DFT results

amorphous InGaZnO4 (cooled at 3 K/ps), O atom (bonded to 1 In, 1 Ga and 2 Zn; 3.37 Å from the defect) at an O vacancy (charge 0; the missing O was bonded to 1 In, 1 Ga and 2 Zn; nearest metals Zn at 1.7 Å, Ga at 1.8 Å, Zn at 2.3 Å, In at 2.4 Å and Zn at 2.9 Å) by r2SCAN meta-GGA (remark: such values missed their lab check; a learned potential made the glass) -> NQCC C_Q for ¹⁷O 1.82 MHz, EFG tensor asymmetry 0.32